Computed values

formula  system  theory  remark  QCC C_Q for Zn-67 [MHz]
amorphous Ga-Zn oxide (Ga:Zn = 5:1)  Zn atom (bonded to 4 O; 3.65 Å from the defect) at interstitial H (charge +1; as a hydroxyl; nearest metals Ga at 2.4 Å, Ga at 2.5 Å, Ga at 2.9 Å, Ga at 3.0 Å and Ga at 3.0 Å)  HSE06 on r²SCAN geometries  such values missed their lab check; a learned potential made the glass  -21.1